Simulation summary

At the vdW-DF3-opt1 level, PbGaAlS4 (space group #125) shows an electron effective mass m* of 0.21 m_e. At the GGA-PBEsol level, CsYSTe (space group #160) shows an electron effective mass m* of 0.46 m_e. According to optB86b-vdW, VMnAl2 (space group #216) (remark: doubtful: the gap is so narrow that the bands may be inverted) has an electron effective mass m* of 0.91 m_e. At the DFT-LDA level, Ag2CdZn3AlGaS8 (space group P1) shows an electron effective mass m* of 0.16 m_e. At the r²SCAN level, K4TlF5 (space group #79) shows an electron effective mass m* of 1.06 m_e. According to r²SCAN, AgAu2TeSe3Br (space group #8) (remark: doubtful) has an electron effective mass m* of 0.28 m_e. According to GGA-PBEsol, YScIn2N4 (space group P-42m) has an electron effective mass m* of 0.24 m_e. At the r²SCAN level, ScIn2N3 (space group Immm) shows an electron effective mass m* of 0.15 m_e.